Simulation summary

Q: What does EV93 give for a sheet of SnGeS2Se2 [P21/m] (1 layer)?
A: The orientationally averaged effective hole mass (harmonic average) is 0.630 m₀.

Q: What does hybrid DFT (HSE06) give for Sr2SO5 [C2]?
A: The orientationally averaged effective hole mass (harmonic average) is 1.687 m₀.

Q: What does r²SCAN+rVV10 give for a two-dimensional structure of RhBiBr6 [C2] (number of layers: 3) (remark: doubtful)?
A: The orientationally averaged effective hole mass (harmonic average) is 2.938 m₀.

Task: estimate the PBEsol+U result for dittmarite-type KH2MnPO5 (remark: not the ground state).
Answer: orientationally averaged effective hole mass (harmonic average) 2.137 m₀ and highest spin moment of any atom 4.676 μ_B

Task: estimate the MS1 result for InLaCa2Se2S2 [P2/m] (remark: doubtful: the gap is so narrow that the bands may be inverted).
Answer: orientationally averaged effective hole mass (harmonic average) 0.480 m₀

Task: estimate the TASK result for NaLiMnI2Br2 [C2] (remark: doubtful).
Answer: orientationally averaged effective hole mass (harmonic average) 2.362 m₀

Q: What does r²SCAN+SOC give for ZnSiSbAs [I2_12_12_1]?
A: The orientationally averaged effective hole mass (harmonic average) is 0.136 m₀.

Task: estimate the DFT-PBEsol result for Cd3Zn2SeTe4 [R3m].
Answer: orientationally averaged effective hole mass (harmonic average) 0.154 m₀, shear modulus (VRH average) 17.50 GPa, E_VRH 46.60 GPa, elastic constant C11 72.55 GPa and elastic constant C12 33.26 GPa

Task: estimate the TASK result for Mo2S3Te [Pmc21].
Answer: orientationally averaged effective hole mass (harmonic average) 0.938 m₀

Q: What does DFT (r2SCAN) give for Al3Au3SeS5 [Cm] (remark: doubtful)?
A: The orientationally averaged effective hole mass (harmonic average) is 0.617 m₀.

Task: estimate the DFT-PBEsol result for Nb2SrBa3O9 [P-3m1] (remark: doubtful).
Answer: orientationally averaged effective hole mass (harmonic average) 1.796 m₀

Q: What does DFT (r2SCAN) give for HfCa5SrO8 [Immm]?
A: The orientationally averaged effective hole mass (harmonic average) is 1.259 m₀, the shear modulus (VRH average) is 70.94 GPa, the E_VRH is 174.2 GPa, the E_mix (ref. Sr6HfO8 and Ca6HfO8, both Fm-3m) is 14.42 meV atom⁻¹, the Poisson's ratio (Hill) is 0.228 and the longitudinal wave speed cL in a polycrystal is 6.773 km/s.

Task: estimate the rVV10 result for a two-dimensional structure of ordered HfS0.5Se1.5 [Pmn2_1] (number of layers: 2).
Answer: orientationally averaged effective hole mass (harmonic average) 0.195 m₀

Task: estimate the r²SCAN+D3(BJ) result for Bi2MgF12 [P-1] (remark: doubtful).
Answer: orientationally averaged effective hole mass (harmonic average) 4.467 m₀

Q: What does mBEEF give for InSiO3 [P-31m]?
A: The orientationally averaged effective hole mass (harmonic average) is 0.576 m₀.

Task: estimate the r²SCAN+D3(BJ) result for a two-dimensional structure of GaIn5Se3S3 [Cm] (number of layers: 2) (remark: doubtful).
Answer: orientationally averaged effective hole mass (harmonic average) 3.195 m₀

Q: What does DFT (r2SCAN) give for KFr3Br3Cl [Amm2] (remark: doubtful)?
A: The orientationally averaged effective hole mass (harmonic average) is 1.388 m₀.

Q: What does DFT (r2SCAN) give for Al4Sc3LaO12 [Im-3m]?
A: The orientationally averaged effective hole mass (harmonic average) is 0.720 m₀.

Q: What does mBJ give for PbCaSrBaSe4 [P2/m] (remark: doubtful)?
A: The orientationally averaged effective hole mass (harmonic average) is 0.621 m₀.

Task: estimate the r²SCAN+rVV10 result for Sn2Pb2Se2STe [Amm2].
Answer: orientationally averaged effective hole mass (harmonic average) 0.146 m₀

Q: What does SCAN give for PdRbCsH4 [P-4n2] (remark: doubtful)?
A: The orientationally averaged effective hole mass (harmonic average) is 9.174 m₀.

Task: estimate the DFT-PBEsol result for Zn6Cd2SeTe7 [Pmm2].
Answer: orientationally averaged effective hole mass (harmonic average) 0.171 m₀, optical transition energy (median) 4.281 eV and E_mix (ref. Zn8SeTe7 and Cd8SeTe7, both Pmm2) 22.61 meV atom⁻¹

Task: estimate the hybrid DFT (HSE06) result for ZnLiNaTe2 [P3m1].
Answer: orientationally averaged effective hole mass (harmonic average) 0.438 m₀, shear modulus (VRH average) 13.88 GPa, E_VRH 35.44 GPa, elastic constant C11 56.98 GPa, elastic constant C12 20.99 GPa and elastic constant C13 12.29 GPa

Q: What does DFT-PBEsol give for ordered Cd0.5Hg0.5S [Fdd2] (remark: doubtful: the gap is so narrow that the bands may be inverted)?
A: The orientationally averaged effective hole mass (harmonic average) is 0.082 m₀.